Calculated properties

r²SCAN+rVV10 predicts that H/Cu(111) with 9.1 H atoms nm⁻² adsorbed on the originally clean surface (cell area 0.66 nm²) (remark: from a provisional projection) has a mean H-Cu ICOHP (added H bonded to 3 Cu, in an hcp hollow) of -1.31 eV and a mean H-Cu bond order ICOBI (added H bonded to 3 Cu, in an hcp hollow) of 0.17.